Simulation summary

formula	symmetry	case	functional	result
pyrochlore Ca2Ta2O7	-	(001) biaxial strain, ε = +1%	GGA-PBEsol	harmonic average of the effective mass of holes over crystal directions 1.616 m0; strain energy per atom 2.158 meV atom⁻¹; average of the two in-plane principal stresses (tension taken as positive) 2.948 GPa
K2TiBr4I2	C2/m	-	SCAN	theoretical Eg^dir 1.548 eV
HfSc2Zn3	P4/mmm	-	HSE	formation energy -0.32 eV per atom
SrIr3Ga2	P6/mmm	+2.25% shear strain between [1-100] and [11-20]	GGA-PBEsol	strain energy per atom 2.298 meV atom⁻¹; shearing stress (τ) 1.851 GPa
CsAu2P	I4_1/amd	-	ωB97X	theoretical Eg^dir 5.739 eV
Cd5Hg2Te7	R3m	-	PET-MAD-S 1.6 (machine-learned potential)	mean atomic volume 35.3 Å³/atom
Ba3ZnO4	Amm2	-	GGA-PBEsol	theoretical Eg^dir 1.782 eV
RuRh2In3	I4/mmm	I4/mmm order with 67% unlike pairs	PET-MAD-S 1.6 (machine-learned potential)	S-wave velocity of the polycrystalline material 2.595 km/s; elastic-constant Debye temperature TD 338.7 K
CuAlTiSe4	I-4	-	GGA-PBEsol	CBM effective mass 1.01 m0
UMo2	Cmcm	-	HSEsol	theoretical band gap 0.00 eV
Mn2Co3Ni5	P4/mmm	-	r²SCAN	magnetic moment 1.58 Bohr magnetons per atom
Pd4Ag3Sn2	C2/m	-	PET-OMat-S (machine-learned potential)	incompressibility 117 GPa